{"formula": "Rb2AsOF5(1 0 0) slab", "sg": "I4mm, #107", "case": "slab thickness = 8.9 Å", "xc": "PBEsol+D3(BJ)", "EA [eV]": 2.43}